Simulation summary

| crystal | symmetry | functional | result |
|---|---|---|---|
| indium(I) bromide | Cmcm, #63 | r²SCAN+rVV10 | Br quadrupolar coupling constant C_Q (absolute value) 5.75 MHz; highest Br NQR frequency 2.90 MHz |
| La2YInO | P4/mmm | r²SCAN+rVV10 | R at λ = 450 nm 52 %; R at λ = 550 nm 55 %; R at λ = 633 nm 61 %; R at λ = 650 nm 62 % |
| Cs2TeS3 | P21/c, #14 | r²SCAN+rVV10 | electron band mass 3.20 m₀ |
| NiIrAsO6 | P-31c, #163 | r²SCAN+U | formation energy per atom -1.16 eV/atom |
| AgZn4Ga | F-43m, #216 | r2SCAN | real part of the dielectric function at 633 nm -32; imaginary permittivity ε″ at 633 nm 34 |
| C20H24N2O14Rb2 | P-1, #2 | r²SCAN+rVV10 | second-order elastic constant C24 -1.2 GPa; second-order elastic constant C25 -1.0 GPa; second-order elastic constant C26 1.2 GPa; second-order elastic constant C34 -3.8 GPa; second-order elastic constant C35 -5.6 GPa; second-order elastic constant C36 1.7 GPa |
| Sc6Ni7Zn16 | Fm-3m | r2SCAN | CIE L* 79; colour parameter a* -1; colour coordinate b* 1; C* (CIELAB color) 2 |
| ZnGa | C2/m | r2SCAN | density of electronic states at ε_F 0.27 per eV per atom |